Calculated properties

| crystal | space group | functional | n (HSE06) | HSE06 birefringence |
|---|---|---|---|---|
| NaBeAs | P4/nmm | HSE06, on the structure from HSEsol, of the electrons alone, at long wavelengths | 2.700 | 0.312 |